Computed values

HSE run on diamond-cubic germanium [Fd-3m, no. 227], V_Ge-H_i complex, at the measured lattice, charge -2, spin 1/2, about Cs symmetry, nucleus: Ge with 4 Ge at 2.45 to 2.46 Å, 4.31 Å from the atom with the most spin, mean of 2 alike (remark: probably depends on the cell's size; sensitive to the k-mesh) finished: integrated spin magnetization in the atom's Voronoi volume = 0.017 electrons, site-projected net spin of s character (PAW sphere) = 0.001 electrons, p contribution to the site's PAW-sphere spin magnetisation = 0.009 electrons